near-interfacial Si atom occupying one C site in a stack of SiO2 on the polar planes of 4H-SiC, depth 5.8 Å in 4H-SiC from interface 2, C-face (000-1) 4H-SiC/SiO2, 4-fold Si-coordinated site
functional: HISS
remark: one site in one model; shallow levels aren't counted
stable charge state q at EF = EV (4H-SiC): 1 e
thermodynamically stable charge state with the Fermi level at the 4H-SiC CBM: 0.00 e